Simulation summary

When Pd₄SiGe₃ (space group Pm, #6) is calculated with DFT-PBEsol, the density of electronic states g(E) within roughly 0.4 eV on either side of the Fermi level is 0.276 states/eV per atom and the mixing energy relative to PdSi and PdGe in the Pnma structure is 3.883 meV atom⁻¹. We ran DFT-PBEsol on the neutral point defect V_S (next to 4 Hg) in Hg₂Zn₃S₂Te₃ (space group Cm, #8) (30-atom supercell) (remark: doubtful) and found that its total spin magnetic moment of the cell is 0.218 μ_B and its maximum spin magnetic moment on a single atom is 0.018 μ_B. When zinc-blende SiSn(110) (6.4 Å thick hydrogen-passivated film) is calculated with DFT-PBE, the IP is 4.74 eV. When CoPdNi(100) (space group I4mm, #107) (6.6-Å-thick slab) is calculated with DFT-PBE, the mean nearest-neighbor separation is 2.444 Å, the vertical distance between the film's topmost and bottommost nuclei is 5.294 Å and the shortest interatomic distance is 2.356 Å. We ran DFT-PBE on Sn₃Ge₅ (space group Amm2, #38) and found that its volume per atom is 28.6 Å^3/atom. We ran PET-OMAD-S (machine-learned potential) on Ti2CSi (space group Imm2) (remark: without LO-TO splitting) and found that its highest optical phonon frequency at Γ is 650 1/cm. When C2/c ferrous metasilicate clinopyroxene is calculated with PBE0, the maximum spin magnetic moment on a single atom is 3.463 μ_B. When trirutile lithium hexafluorotitanate is calculated with DFT-PBEsol (remark: doubtful: it includes the strain energy of another functional's geometry), the formation energy is -3.27 eV/atom.